Computed values

Crystal	Space group	Method	Energy of mixing from NpRh3 and TaRh3 in the Pm-3m structure [meV/atom]	Poisson's ratio (Hill average)	Longitudinal speed of sound in a polycrystal [km/s]	Transverse speed of sound in a polycrystal [km/s]	Elastic Debye temperature [K]
Rh9TaNp2	P-3m1	PBEsol	12.71	0.316	5.173	2.685	362.4